First-principles data

Crystal & Space group & Case & Theory & Remark & Result \\
\hline
Cu3Au-type Pd$_3$Sn & - & Mo-on-Sn substitution, 1/8 substitution & DFT (PBEsol) & doubtful: the moment doesn't fit the electron count, so bands are partly filled on this k-mesh & net spin moment of the cell 1.409 μB; largest spin moment on one atom 0.597 μB \\
Al$_2$InN$_6$Sc$_3$ & No. 6 & Pb-on-Sc substitution (site 2 of 3), 1/12 substitution & DFT (PBEsol) & doubtful & net spin moment of the cell 0.445 μB; largest spin moment on one atom 0.077 μB \\
uranous oxide (UO$_2$) & No. 225 & neutral Cu at an interstitial site, 24-site supercell & DFT-LDA & - & net spin moment of the cell 14.94 μB; largest spin moment on one atom 1.713 μB \\
GeOSr$_3$ & No. 74 & As-on-Ge substitution, 1/8 substitution & DFT (PBEsol) & doubtful & net spin moment of the cell 0.470 μB; largest spin moment on one atom 0.012 μB \\
Cl$_4$CsK$_2$Rb & No. 10 & neutral missing Cs atom, 32-site supercell & r²SCAN+rVV10 & - & net spin moment of the cell 1 μB; largest spin moment on one atom 0.148 μB \\
beta-gallium mononitride & - & W-on-Ga substitution, 1/16 substitution & DFT (PBEsol) & doubtful: the moment doesn't fit the electron count, so bands are partly filled on this k-mesh & net spin moment of the cell 2.312 μB; largest spin moment on one atom 0.950 μB \\
CoGa$_2$Ir & No. 225 & Pd-on-Ir substitution, 1/8 substitution & r2SCAN meta-GGA & doubtful & net spin moment of the cell 7.686 μB \\
H$_5$Rb$_3$Zn & No. 140 & Cu-on-Zn substitution, 1/4 substitution & r²SCAN+rVV10 & - & net spin moment of the cell 1 μB; largest spin moment on one atom 0.370 μB \\